First-principles data

fragmentation of a C6 chain adsorbed on Ru(0001) into surface-bound CCCCC and an adsorbed carbon monomer, chain-C6: a chain of bare carbon atoms / rev-vdW-DF2 (remark: not checked against measurements) / ΔE of reaction with adsorbates at infinite separation: -0.51 eV